{"formula": "tetragonal Ag1 In4 Ni1", "sg": "P4/mmm", "xc": "PBEsol", "formation energy from the elements [eV per atom]": -0.09}
{"formula": "MgZn5O6", "sg": "P-3m1", "xc": "r²SCAN+D3(BJ)-ATM", "lowest zone-centre optic mode frequency (negative when imaginary) [cm^-1]": 69.54, "average high-frequency dielectric constant": 4.377, "static refractive index n(0) averaged over directions": 2.092}
{"formula": "monoclinic At3 Ca5 P3 Sr1", "sg": "Cm", "case": "at 1.5 GPa", "xc": "PBEsol", "volume [Å^3/atom]": 29.3}
{"formula": "orthorhombic ordered NaBr0.25Cl0.75", "sg": "Amm2", "xc": "r²SCAN", "calculated Eg [eV]": 5.11}
{"formula": "Nb2CuSn", "sg": "P4/mmm", "xc": "LAK", "volume [Å^3/atom]": 18.2}
{"formula": "tetragonal Au2 La1 Si1 Zn1", "sg": "I-4m2", "xc": "PET-OMat-S (machine-learned potential)", "formation energy from the elements [eV per atom]": -0.59}
{"formula": "tetragonal Al2 C1 S1", "sg": "P-4m2", "xc": "SCAN", "volume [Å^3/atom]": 15.2}
{"formula": "MgSe2", "sg": "Pnnm", "case": "on the lattice of MgTe2", "xc": "MVS", "calculated Eg [eV]": 1.38}